orthorhombic BaAg4Te3 in No. 63 by HSEsol => cell volume per atom 27.3 Å^3/atom
orthorhombic Cu2ZnGeSe4 in No. 31, temperature: 300 by Boltzmann equation in PET-MAD, on a structure that the potential relaxed and DFT didn't => MLIP-BTE fraction of phonon thermal conductivity arising from intermode tunneling at 300 K 3.00 %, four-phonon scattering rate normalized to the total rate for heat-carrying phonons at 300 K (BTE with MLP force constants) 12.0 %, phonon MFP at 50% of cumulative κL at 300 K from the Boltzmann transport equation with an MLIP 121.1 nm, lattice contribution to the a-axis thermal conductivity at 300 K (MLFF + BTE) 5.06 W/(m·K), lattice contribution to the thermal conductivity along b at 300 K (Boltzmann transport, ML interatomic potential) 4.76 W/(m·K), κph ∥ c (300 K, BTE, ML potential) 5.18 W/(m·K) [lab value: Cu2ZnGeSe4 (phase not stated): thermal conductivity = 3.21 W/(m K) (300 K)]
tetragonal SrNi2Si2N in No. 139 by r2SCAN with the coupling to phonons => electronic heat capacity coefficient calculated with r2SCAN, after any correction for spin-orbit interaction 5.81 mJ/(mol K²)
monoclinic Ag2CdSiSeS3 in No. 7 by r2SCAN+rVV10 => cell volume per atom 22.7 Å^3/atom
La3Au3Bi4 in I-43d by HSE06 => calculated band gap Eg 0.73 eV
tetragonal Cs2AgYBr6 in No. 87 by HSE06 => magnetic moment per atom 0.00 μB/atom
monoclinic Ta4CN in No. 12, (111) surface by r2SCAN => vacuum work function 4.04 eV
monoclinic CaBi4O9 in No. 13 by r2SCAN => high-frequency dielectric constant ε∞ (r2SCAN) 5.91